First-principles data

- SnSb$_{2}$Te$_{4}$ in No. 166: r2SCAN+SOC (remark: The undoped crystal's own electrons and holes change the coefficient by 10 μV/K or more up to 10¹⁸ per cm³ at 300 K, up to 10¹⁹ at 600 K and up to 10²⁰ at 900 K, and the second set's often at heavier doping and lower temperature too. Those values hang on the gap, and on giving electrons and holes the same relaxation time. r2SCAN usually makes a gap too narrow. HSE06 gives these bands a gap of 0.12 eV) Seebeck coefficient S (undoped, DOS scattering, 300 K) 14 uV/K, Seebeck coefficient S (undoped, DOS scattering, 600 K) 10 uV/K, Seebeck coefficient S (undoped, DOS scattering, 900 K) 10 uV/K